Simulation summary

According to r2SCAN+rVV10 with HSE06 band edges, the As_{i} defect in rhombohedral bismuth(III) selenide (growth conditions chosen to minimise the dopant's formation energy, As chemical potential 0 eV referenced to the element) (remark: a lower state may be missing; not checked against measurements) has a charge-state +3 formation energy (EF at the VB maximum) of 0.07 eV, a charge-state +1 formation energy (EF at the VB maximum) of 1.50 eV, a charge-state -1 formation energy (EF at the VB maximum) of 2.94 eV, a charge-state -3 formation energy (EF at the VB maximum) of 5.29 eV and a defect formation energy at mid-gap of 1.28 eV.
At the r2SCAN with HSE06 band edges level, the Sc_{In} defect in InN (indium(III) nitride) (growth conditions Δμ_Sc = -4.17 eV and Δμ_In = 0 eV, measured from the elemental solids or gases) (remark: an unsure finite-size correction; not checked against measurements) shows a charge-state 0 formation energy (EF at the VB maximum) of 0.66 eV and a defect formation energy at mid-gap of 0.66 eV.
According to r2SCAN with HSE06 band edges, the Mn_{Al} defect in indium aluminum phosphide InAlP2 [P-4m2, #115] (under the most favourable growth conditions for the dopant, Δμ_Mn = -0.71 eV and Δμ_Al = -0.98 eV relative to the elemental phases) (remark: the defect may not keep this charge in a larger cell; not checked against measurements) has a charge-state +2 formation energy (EF at the VB maximum) of 1.11 eV.
At the r2SCAN with HSE06 band edges level, the S_{O} defect in Dy2O3 (dysprosia) [Ia-3, #206] (under the most favourable growth conditions for the dopant, Δμ_S = -0.59 eV and Δμ_O = -2.25 eV relative to the elemental phases) (remark: the guest's 4f shell is frozen; not checked against measurements) shows a charge-state +2 formation energy (EF at the VB maximum) of -1.27 eV, a charge-state 0 formation energy (EF at the VB maximum) of 2.10 eV and a defect formation energy at mid-gap of 2.10 eV.
According to HSE06, interstitial B in beta-Si3N4 [P63/m] (with the pure elements as reservoirs) (remark: a lower state may be missing; the guest may have taken a host atom's site; not checked against measurements) has a charge-state -3 formation energy (EF at the VB maximum) of 17.97 eV.
According to HSE06, interstitial Fe in HfO2 [Pca21] (with the pure elements as reservoirs) (remark: a lower state may be missing; an unsure finite-size correction; a hybrid suits this metal reservoir poorly; not checked against measurements) has a charge-state +5 formation energy (EF at the VB maximum) of -6.10 eV.
According to r2SCAN+rVV10 with HSE06 band edges, the P_{Pb} defect in galena (lead(II) sulfide) (under the most favourable growth conditions for the dopant, Δμ_P = 0 eV and Δμ_Pb = -0.63 eV relative to the elemental phases) (remark: not checked against measurements) has a charge-state +1 formation energy (EF at the VB maximum) of 0.87 eV, a charge-state -1 formation energy (EF at the VB maximum) of 2.83 eV and a defect formation energy at mid-gap of 1.28 eV.
At the HSE06 level, the Ag_{i} defect in gallium aluminum antimonide GaAlSb2 [P-4m2, #115] (chemically ordered alloy, elemental reservoirs (Δμi = 0 for all species)) (remark: a lower state may be missing; the guest may have taken a host atom's site; not checked against measurements) shows a charge-state -1 formation energy (EF at the VB maximum) of 2.56 eV.
According to HSE06, the Gd_{Be} defect in wurtzite beryllia [P63mc, #186] (using elemental reference phases for the atomic chemical potentials) (remark: the guest's 4f shell is frozen; not checked against measurements) has a charge-state -3 formation energy (EF at the VB maximum) of 32.70 eV.
At the r2SCAN+rVV10 with HSE06 band edges level, the Bi_{Ge} defect in cristobalite-like germanium diselenide [I-42d, #122] (under the most favourable growth conditions for the dopant, Δμ_Bi = -1.09 eV and Δμ_Ge = -0.9 eV relative to the elemental phases) (remark: not converged with the cell's size; not checked against measurements) shows a charge-state +1 formation energy (EF at the VB maximum) of 0.86 eV, a charge-state 0 formation energy (EF at the VB maximum) of 1.50 eV, a charge-state -1 formation energy (EF at the VB maximum) of 2.35 eV and a defect formation energy at mid-gap of 1.16 eV.
According to r2SCAN+rVV10 with HSE06 band edges, the B_{Sb} defect in stibnite (antimony sulfide) (4c site, 6 S neighbors, mean distance 2.84 Å, chemical potentials giving the lowest formation energy: Δμ(B) = -0.54 eV, Δμ(Sb) = -0.14 eV (elemental references)) (remark: not checked against measurements) has a charge-state 0 formation energy (EF at the VB maximum) of 0.83 eV and a defect formation energy at mid-gap of 0.83 eV.
According to r2SCAN with HSE06 band edges, the Sr_{Y} defect in yttrium aluminum garnet (Y3Al5O12) (under the most favourable growth conditions for the dopant, Δμ_Sr = -5.14 eV and Δμ_Y = -8.05 eV relative to the elemental phases) (remark: not checked against measurements) has a charge-state -1 formation energy (EF at the VB maximum) of 3.39 eV and a defect formation energy at mid-gap of 0.26 eV.